DFT results

When Rb3Ag3P2 in R-3m is calculated with r²SCAN+rVV10, the single-axis rms displacement u_rms (Rb, 0 K) is 0.056 Å, the single-axis rms displacement u_rms (Ag, 0 K) is 0.047 Å and the single-axis rms displacement u_rms (P, 0 K) is 0.056 Å.
We ran DFT (r2SCAN) on TbNiIn in P-62m and found that its single-axis rms displacement u_rms (Tb, 0 K) is 0.036 Å, its single-axis rms displacement u_rms (Ni, 0 K) is 0.048 Å and its single-axis rms displacement u_rms (In, 0 K) is 0.038 Å.
When Ba4 P4 Sn1 in P4₂/nmc is calculated with r²SCAN+rVV10, the single-axis rms displacement u_rms (Ba, 0 K) is 0.043 Å, the single-axis rms displacement u_rms (Sn, 0 K) is 0.038 Å and the single-axis rms displacement u_rms (P, 0 K) is 0.059 Å.
We ran DFT (r2SCAN) on CrAsSe in P213 and found that its single-axis rms displacement u_rms (Cr, 0 K) is 0.041 Å, its single-axis rms displacement u_rms (As, 0 K) is 0.039 Å and its single-axis rms displacement u_rms (Se, 0 K) is 0.038 Å.
When C1 F2 Sc1 Y1 in P3m1 is calculated with DFT (r2SCAN), the single-axis rms displacement u_rms (Y, 0 K) is 0.035 Å, the single-axis rms displacement u_rms (Sc, 0 K) is 0.044 Å, the single-axis rms displacement u_rms (C, 0 K) is 0.057 Å and the single-axis rms displacement u_rms (F, 0 K) is 0.060 Å.
When ZnIn2O4 in Pnma is calculated with DFT (r2SCAN), the single-axis rms displacement u_rms (Zn, 0 K) is 0.045 Å, the single-axis rms displacement u_rms (In, 0 K) is 0.034 Å and the single-axis rms displacement u_rms (O, 0 K) is 0.056 Å.
When Ca2 Mn1 O6 Sb1 in P2₁/m is calculated with r²SCAN+U, the single-axis rms displacement u_rms (Ca, 0 K) is 0.048 Å, the single-axis rms displacement u_rms (Mn, 0 K) is 0.038 Å, the single-axis rms displacement u_rms (Sb, 0 K) is 0.028 Å and the single-axis rms displacement u_rms (O, 0 K) is 0.057 Å.
We ran DFT (r2SCAN) on La7GdO12 in I212121 and found that its single-axis rms displacement u_rms (La, 0 K) is 0.032 Å, its single-axis rms displacement u_rms (Gd, 0 K) is 0.031 Å and its single-axis rms displacement u_rms (O, 0 K) is 0.060 Å.